Simulation summary

HfSiTe4 (Cmc21) / r²SCAN+rVV10 shifted to the HSE06 gap / n(0): 3.57 / high-frequency dielectric constant: 12.8 / optical constant n at 589 nm: 4.14 / long-wavelength Δn: 0.498 / birefringence at a wavelength of 589 nm: 0.534 / photon energy hν at the 1 per micron onset of direct absorption: 1.29 eV
KMgPuBr6 (P-31c) / r²SCAN+rVV10 shifted to the HSE06 gap / n(0): 1.70 / high-frequency dielectric constant: 2.89 / optical constant n at 589 nm: 1.72 / long-wavelength Δn: 0.033 / birefringence at a wavelength of 589 nm: 0.036 / V-number: 43
LiCeCuS3 (P21/m) / r²SCAN shifted to the HSE06 gap / n(0): 3.28 / high-frequency dielectric constant: 10.8 / optical constant n at 589 nm: 2.81 / long-wavelength Δn: 0.542 / birefringence at a wavelength of 589 nm: 0.447 / photon energy hν at the 1 per micron onset of direct absorption: 1.20 eV
TcI2Cl2 (Immm) / r²SCAN+rVV10 shifted to the HSE06 gap / n(0): 2.74 / high-frequency dielectric constant: 7.49 / optical constant n at 589 nm: 3.57 / long-wavelength Δn: 0.431 / birefringence at a wavelength of 589 nm: 0.921 / photon energy hν at the 1 per micron onset of direct absorption: 1.94 eV
Rb2V3O8 (P4bm) / r²SCAN+U shifted to the HSE06 gap / n(0): 1.87 / high-frequency dielectric constant: 3.50 / optical constant n at 589 nm: 1.94 / long-wavelength Δn: 0.025 / birefringence at a wavelength of 589 nm: 0.015 / V-number: 14
Tl3CuMn2Cl9 (C2/m) / r²SCAN+U shifted to the HSE06 gap / n(0): 2.17 / high-frequency dielectric constant: 4.70 / optical constant n at 589 nm: 2.73 / long-wavelength Δn: 0.239 / birefringence at a wavelength of 589 nm: 1.613 / photon energy hν at the 1 per micron onset of direct absorption: 1.53 eV
SrMgV(PO4)2 (P-1) / r²SCAN+U shifted to the HSE06 gap / n(0): 1.68 / high-frequency dielectric constant: 2.83 / optical constant n at 589 nm: 1.70 / long-wavelength Δn: 0.018 / birefringence at a wavelength of 589 nm: 0.019 / V-number: 63
K2SmYS4 (P2/m) / r²SCAN+rVV10 shifted to the HSE06 gap / n(0): 2.16 / high-frequency dielectric constant: 4.66 / optical constant n at 589 nm: 2.26 / long-wavelength Δn: 0.105 / birefringence at a wavelength of 589 nm: 0.133 / V-number: 15
Na4SrHg3F12 (Im-3) / r²SCAN shifted to the HSE06 gap / n(0): 1.58 / high-frequency dielectric constant: 2.48 / optical constant n at 589 nm: 1.60 / V-number: 41 / photon energy hν at the 1 per micron onset of direct absorption: 4.64 eV / calculated excess of the optical onset over the energy gap: 0.68 eV
C11H19N3O3 (P1) / r²SCAN+rVV10 shifted to the HSE06 gap / n(0): 1.61 / high-frequency dielectric constant: 2.59 / optical constant n at 589 nm: 1.63 / long-wavelength Δn: 0.087 / birefringence at a wavelength of 589 nm: 0.092 / V-number: 53
Ba2HfMoO6 (I4/mmm) / r²SCAN+U shifted to the HSE06 gap / n(0): 2.23 / high-frequency dielectric constant: 4.96 / optical constant n at 589 nm: 2.33 / long-wavelength Δn: 0.046 / birefringence at a wavelength of 589 nm: 0.062 / photon energy hν at the 1 per micron onset of direct absorption: 2.99 eV
Nb3SeCl7 (P3m1) / r²SCAN+rVV10 shifted to the HSE06 gap / n(0): 2.52 / high-frequency dielectric constant: 6.37 / optical constant n at 589 nm: 2.34 / long-wavelength Δn: 0.371 / birefringence at a wavelength of 589 nm: 0.273 / photon energy hν at the 1 per micron onset of direct absorption: 1.66 eV
MgPaSbO6 (P-31c) / r²SCAN shifted to the HSE06 gap / n(0): 1.96 / high-frequency dielectric constant: 3.84 / optical constant n at 589 nm: 2.00 / long-wavelength Δn: 0.003 / birefringence at a wavelength of 589 nm: 0.003 / V-number: 38
Fe13Ti7O30 (P1) / r²SCAN+U shifted to the HSE06 gap / n(0): 2.42 / high-frequency dielectric constant: 5.88 / optical constant n at 589 nm: 2.56 / long-wavelength Δn: 0.153 / birefringence at a wavelength of 589 nm: 0.161 / photon energy hν at the 1 per micron onset of direct absorption: 1.61 eV
Cu2HgSiTe2Se2 (C2) / r²SCAN+rVV10 shifted to the HSE06 gap / n(0): 3.25 / high-frequency dielectric constant: 10.6 / optical constant n at 589 nm: 3.68 / long-wavelength Δn: 0.032 / birefringence at a wavelength of 589 nm: 0.128 / photon energy hν at the 1 per micron onset of direct absorption: 0.92 eV
PmCuPBr (R-3m) / r²SCAN+rVV10 shifted to the HSE06 gap / n(0): 3.00 / high-frequency dielectric constant: 8.99 / optical constant n at 589 nm: 3.54 / long-wavelength Δn: 0.099 / birefringence at a wavelength of 589 nm: 0.142 / photon energy hν at the 1 per micron onset of direct absorption: 1.81 eV
Ba2ThPoO6 (R-3) / r²SCAN shifted to the HSE06 gap+SOC / n(0): 2.19 / high-frequency dielectric constant: 4.81 / optical constant n at 589 nm: 2.30 / long-wavelength Δn: 0.032 / birefringence at a wavelength of 589 nm: 0.025 / V-number: 12
Ge3Te2Se (Pmmn) / r²SCAN+rVV10 shifted to the HSE06 gap / n(0): 7.13 / high-frequency dielectric constant: 50.9 / optical constant n at 589 nm: 4.20 / long-wavelength Δn: 0.997 / birefringence at a wavelength of 589 nm: 1.064 / photon energy hν at the 1 per micron onset of direct absorption: 0.65 eV
SrAg2SeS (I4cm) / r²SCAN+rVV10 shifted to the HSE06 gap / n(0): 2.44 / high-frequency dielectric constant: 5.97 / optical constant n at 589 nm: 2.68 / long-wavelength Δn: 0.004 / birefringence at a wavelength of 589 nm: 0.001 / photon energy hν at the 1 per micron onset of direct absorption: 1.87 eV
Ho3InS6 (Pnnm) / r²SCAN shifted to the HSE06 gap / n(0): 2.67 / high-frequency dielectric constant: 7.12 / optical constant n at 589 nm: 2.88 / long-wavelength Δn: 0.085 / birefringence at a wavelength of 589 nm: 0.140 / photon energy hν at the 1 per micron onset of direct absorption: 2.45 eV
Ta(NH3)3F5 (P21/c) / r²SCAN+rVV10 shifted to the HSE06 gap / n(0): 1.58 / high-frequency dielectric constant: 2.51 / optical constant n at 589 nm: 1.60 / long-wavelength Δn: 0.016 / birefringence at a wavelength of 589 nm: 0.017 / V-number: 67
Cs2Y2NpSe6 (C2/m) / r²SCAN+rVV10 shifted to the HSE06 gap / n(0): 2.21 / high-frequency dielectric constant: 4.86 / optical constant n at 589 nm: 2.34 / long-wavelength Δn: 0.146 / birefringence at a wavelength of 589 nm: 0.209 / photon energy hν at the 1 per micron onset of direct absorption: 2.76 eV
SrNiF5 (P21/c) / r²SCAN+U shifted to the HSE06 gap / n(0): 1.62 / high-frequency dielectric constant: 2.64 / optical constant n at 589 nm: 1.65 / long-wavelength Δn: 0.111 / birefringence at a wavelength of 589 nm: 0.123 / V-number: 29
Na2Cu2NpS4 (C2/m) / r²SCAN shifted to the HSE06 gap / n(0): 2.53 / high-frequency dielectric constant: 6.40 / optical constant n at 589 nm: 3.03 / long-wavelength Δn: 0.391 / birefringence at a wavelength of 589 nm: 0.907 / photon energy hν at the 1 per micron onset of direct absorption: 1.64 eV